Crystal & Space group & Method & Result \\
\hline
G-phase Ta6Fe16Si7 & Fm-3m & r²SCAN & g(EF) 0.55 per eV per atom \\
Fe1 Pt2 & I4/mmm & r²SCAN & net magnetization 1.29 Bohr magnetons per atom \\